Simulation summary

We ran GFN1-xTB (tight binding) on LiCdC12 (P6/mmm, no. 191) and found that its lowest optical-branch frequency at the BZ center (negative for an imaginary mode) is 18.34 cm⁻¹.
We ran PET-MAD-S 1.6 (machine-learned potential) on B2 ruthenium aluminide (Pm-3m, no. 221) (+1.2% uniaxial deformation along [110]) and found that its lowest optical-branch frequency at the BZ center (negative for an imaginary mode) is 308.4 cm⁻¹.
When MgZnO2 (R-3m) (-0.75% uniaxial strain along [0001]) is calculated with PBE+U+D3(BJ)-ATM, the lowest optical-branch frequency at the BZ center (negative for an imaginary mode) is 168.4 cm⁻¹ and the average electronic part of the relative permittivity is 4.017.
We ran PET-MAD-S 1.6 (machine-learned potential) on Si3Ge7 (Cm, no. 8) and found that its lowest optical-branch frequency at the BZ center (negative for an imaginary mode) is 74.60 cm⁻¹.
When Ni2InSb (Immm) is calculated with PET-OMat-S (machine-learned potential), the lowest optical-branch frequency at the BZ center (negative for an imaginary mode) is 49.72 cm⁻¹.
When BaB2C6 (Amm2) is calculated with PET-OMat-S (machine-learned potential), the lowest optical-branch frequency at the BZ center (negative for an imaginary mode) is -52.13 cm⁻¹.
We ran SevenNet-l3i5+D3(BJ) (machine-learned potential) on a 2D sheet of gallium telluride (in-plane strain: +3%, biaxial) and found that its lowest optical-branch frequency at the BZ center (negative for an imaginary mode) is 31.73 cm⁻¹.
When CdI2-type palladium ditelluride is calculated with optB88-vdW, the lowest optical-branch frequency at the BZ center (negative for an imaginary mode) is 47.42 cm⁻¹.
We ran LDA on Pb2SSe (C2/m, no. 12) and found that its lowest optical-branch frequency at the BZ center (negative for an imaginary mode) is 35.30 cm⁻¹.
When TiHfSi (P6_3/mmc, no. 194) is calculated with PBEsol, the lowest optical-branch frequency at the BZ center (negative for an imaginary mode) is 110.5 cm⁻¹.
We ran MACE-MPA-0 (machine-learned potential) on CuFe (R-3m, no. 166) and found that its lowest optical-branch frequency at the BZ center (negative for an imaginary mode) is 110.1 cm⁻¹.
When unstrained AlN (P63mc) is measured, the electronic permittivity is 4.6 and the refractive index is 2.15 (at 413.3 nm). We ran PBEsol on wurtzite aluminum nitride (P6_3mc, no. 186) (strained +2.25% in shear between [1-100] and [0001]) and found that its lowest optical-branch frequency at the BZ center (negative for an imaginary mode) is 235.3 cm⁻¹, its average electronic part of the relative permittivity is 4.567 and its long-wavelength refractive index n_∞ averaged over polarisation directions is 2.137.
When Y2RuAlO6 (Fm-3m, no. 225) is calculated with PET-OMat-S (machine-learned potential), the lowest optical-branch frequency at the BZ center (negative for an imaginary mode) is -311.3 cm⁻¹.
When a 2D sheet of VSnS4 (in-plane strain: +2%, biaxial) is calculated with PBEsol, the lowest optical-branch frequency at the BZ center (negative for an imaginary mode) is -175.4 cm⁻¹.
We ran SevenNet-l3i5 (machine-learned potential) on AgCu5Sb2 (Amm2, no. 38) and found that its lowest optical-branch frequency at the BZ center (negative for an imaginary mode) is 44.63 cm⁻¹.
We ran PET-OMAD-S (machine-learned potential) on PbWS4 (I4_1/a, no. 88) and found that its lowest optical-branch frequency at the BZ center (negative for an imaginary mode) is 32.35 cm⁻¹.